Crystal; Symmetry; Theory; Formation energy [eV per atom]
AlTiS3; C2/m, #12; r2SCAN+rVV10; -1.44